DFT results

A 2D form of MoSSe was studied in DFT-PBE, where its mean NN distance equals 2.472 angstrom, its vertical distance between the top and bottom atoms equals 3.334 angstrom, its lattice parameter a equals 3.220 angstrom and its mean distance between the molybdenum site and the 6 closest atoms equals 2.499 angstrom.